{"formula": "InGa5P3As3", "sg": "Pmm2", "xc": "hybrid DFT (HSE06)", "calculated minimum direct band gap [eV]": 1.723}
{"formula": "C₃H₃N₇O₃", "sg": "#2", "case": "biaxially strained by -0.8% in the (100) plane", "xc": "HSE06+D3", "calculated minimum direct band gap [eV]": 4.434, "hole eff. mass (directional harmonic avg.) [mₑ]": 4.026, "E(ε) − E(0) [meV atom⁻¹]": 0.307, "average in-plane stress (σ_xx + σ_yy)/2 (tensile > 0) [GPa]": -0.256}
{"formula": "In3GaTeS3", "sg": "Pm", "xc": "r2SCANh", "calculated minimum direct band gap [eV]": 2.088}
{"formula": "magnesium mercury selenide (MgHg₃Se₄)", "sg": "#7", "case": "+2% [001] uniaxial strain, lateral dimensions fixed", "xc": "hybrid DFT (HSE06)", "calculated minimum direct band gap [eV]": 0.544}
{"formula": "Mg2Zn4S5Te", "sg": "P3", "xc": "evGW0@r2SCAN", "calculated minimum direct band gap [eV]": 3.976}
{"formula": "gallium orthoniobate", "sg": "#12", "case": "+1.5% [100] uniaxial strain, lateral dimensions fixed", "xc": "hybrid DFT (HSE06)", "calculated minimum direct band gap [eV]": 5.510, "E(ε) − E(0) [meV atom⁻¹]": 2.063, "stress along the uniaxial loading direction (positive for tension) [GPa]": 3.766}
{"formula": "lead cadmium tin telluride (Pb₂CdSnTe₄)", "sg": "#160", "case": "-1.5% [0001] uniaxial strain, lateral dimensions fixed", "xc": "TASK", "calculated minimum direct band gap [eV]": 1.302}
{"formula": "barium strontium titanium oxide (BaSr₂Ti₃O₉)", "sg": "#164", "xc": "hybrid DFT (HSE06)", "calculated minimum direct band gap [eV]": 3.514}
{"formula": "magnesium zinc cadmium oxide (Mg₄ZnCdO₆)", "sg": "#5", "xc": "DFT (PBEsol)", "calculated minimum direct band gap [eV]": 2.211}
{"formula": "Bi₂Sb₂STe₅", "sg": "#160", "case": "uniaxial strain ∥ [112̄0]: +1%", "xc": "r2SCAN+D3(BJ)", "calculated minimum direct band gap [eV]": 0.515}
{"formula": "Ca₄Sb₂S", "sg": "#122", "case": "biaxially strained by +1% in the (001) plane", "xc": "HSE12s", "calculated minimum direct band gap [eV]": 1.781}
{"formula": "half-Heusler TiNiPb", "sg": "F-43m", "xc": "hybrid DFT (HSE06)", "calculated minimum direct band gap [eV]": 1.516, "hole eff. mass (directional harmonic avg.) [mₑ]": 0.695}